Calculated properties

crystal	symmetry	case	functional	remark	result
cubic AlAu2Ti(110) slab	Fm-3m	9.0 Å thick film	GGA-PBEsol	-	E_surf 1.42 J/m2
trigonal Zn4HgMg3Te8	P3m1	neutral Zn-on-Mg antisite defect (site 2 of 3), 48-atom simulation cell, with respect to the elemental phases	SevenNet-0 (machine-learned potential)	-	formation energy 0.82 eV
Hf2ZrS4Se2	P3m1	neutral Hf interstitial, 36-atom cell, from the pure elements	r²SCAN+D3(BJ)	-	formation energy -1.61 eV
Ti5WMn4	P4/mmm	(110) surface, 4.2 Å film	r²SCAN	doubtful	magnetization M 0.46 μB per atom
tetragonal RuNiCaGe2	I-4m2	neutral N interstitial, 25-atom simulation cell, with respect to the elemental phases	MACE-MPA-0 (machine-learned potential)	-	formation energy 0.73 eV
orthorhombic Sn4AuSb3	Pmn2_1	-	r²SCAN-L	-	average DOS within approximately ±0.4 eV of the Fermi level 0.176 states/eV per atom
triclinic SnCu2SiF12	P-1	-	SevenNet-l3i5 (machine-learned potential)	-	bulk modulus B0 28 GPa
Mo2C	-	film, in (11-20) orientation,, approx. thickness 10 Å, Cr instead of the outermost Mo	r²SCAN	-	magnetization M 0.66 μB per atom
tetragonal Cu3Au5(110) slab	P4/mmm	6.0 Å thick film	GGA-PBEsol	doubtful	average DOS within approximately ±0.2 eV of the Fermi level 0.327 states/eV per atom
tetragonal GeSiC(100) slab	I4_1md	10.0 Å thick film	PET-OMat-S (machine-learned potential)	-	E_surf 0.97 J/m2
SrCa2Te3	P-3m1	(10-10) surface, 11.8 Å film	GAM	-	CBM depth below vacuum 3.18 eV
trigonal Mg2SiO4	P-3m1	Sb replacing Si, site fraction 1/6	GGA-PBEsol	-	net magnetic moment of the simulation cell (spin only) 1 μ_B; largest atomic spin magnetic moment 0.228 μ_B
tetragonal BeNa2GeSe4	I-4	-	r²SCAN	-	C11 74.14 GPa; C12 26.05 GPa; C13 28.66 GPa; C33 31.60 GPa; C44 21.15 GPa
rhombohedral Al4AgCoRu2	R-3m	neutral Ru-on-Ag antisite defect, 32-atom simulation cell, with respect to the elemental phases	r²SCAN	-	formation energy -2.51 eV
tetragonal NiK3O2(100) slab	P4_2/mnm	6.0 Å thick film	r²SCAN+rVV10	-	E_surf 0.65 J/m2
trigonal Ti4HfS10	P-3m1	neutral S vacancy (site 3 of 5), simulation box of 45 atoms	r²SCAN+D3(BJ)	-	average outward breathing displacement of the defect's nearest neighbours 0.325 Å; largest displacement of a host atom 0.349 Å
rhombohedral CaLi4Sb2(10-11) slab	R-3m	7.9 Å thick film	HSE	-	theoretical minimum direct band gap 1.274 eV
CuGeF6	P-1	neutral Cu-on-Ge antisite, 32-atom cell	GGA-PBEsol	doubtful	net magnetic moment of the simulation cell (spin only) 3 μ_B; largest atomic spin magnetic moment 0.843 μ_B
monoclinic NiIr2La2	C2/m	neutral Ir vacancy, simulation box of 30 atoms	optB88-vdW	-	average DOS within approximately ±0.4 eV of the Fermi level 0.722 states/eV per atom
monoclinic SnRuLa	C2/m	-	GGA-PBEsol	-	bulk modulus B0 82 GPa
fluorite-type Sn2Pt(110) slab	-	6.8 Å thick film	HSE	-	average DOS within approximately ±0.2 eV of the Fermi level 0.536 states/eV per atom
CsCl-type AlPd	-	-	LDA	-	average DOS within approximately ±0.4 eV of the Fermi level 0.315 states/eV per atom
monoclinic Au4Ni4PdAgSr2	C2	-	MACE-MPA-0 (machine-learned potential)	-	speed of sound (shear waves, polycrystal) 1.801 km s⁻¹; θD from the mean sound velocity 225.9 K
orthorhombic ZnBeTe2(010) slab	Pmc2_1	14.3 Å thick film	HSE	-	CBM depth below vacuum 2.93 eV